Computed values

[r²SCAN on HSE06 geometries] monoclinic gallium oxide, Br substitutional on O, charge +2, spin 1/2, on the O site with 3 Ga at a mean 1.91 Å, about C1 symmetry, nucleus: Br with 3 Ga at 2.48 to 2.64 Å and 2 O at 2.51 to 2.81 Å, part of the defect, 2.51 Å from the atom with the most spin (remark: this charge is never the stable one): ⁷⁹Br quadrupole coupling χ = eQV_zz/h = 191 MHz, atomic spin population (Voronoi partitioning) = 0.252 electrons